Simulation summary

DFT-r2SCAN predicts that a substitutional ruthenium impurity at the iron site (Ru_Fe) (site 3 of 3) in trigonal Fe₃Co₃Ni₄ (P3m1, #156) (16.7% Ru-doped) has an electronic density of states near the Fermi level (within about 0.4 eV) of 0.863 states/eV per atom, a spin polarisation near the Fermi level of -57.11 %, a net spin magnetic moment per cell of 29.76 Bohr magnetons and a highest spin moment of any atom of 2.873 Bohr magnetons.